Computed values

crystal	system	method	remark	change in the cell's outward dipole (after the step, with any gaseous product gone, from the surface before the step) [e Å]
fluorine-passivated Si(100)-2×1 surface with one fluorine atom on each dimer atom	etch step (*Si)SiF3 + Cl2(g) → *SiCl + SiClF3(g) (Cl2 breaking the last Si-Si back bond; once the site has reacted with 2 F2), supercell cross-section 1.18 nm²	r2SCAN+rVV10	may include the relief of strain in an etched pit	0.06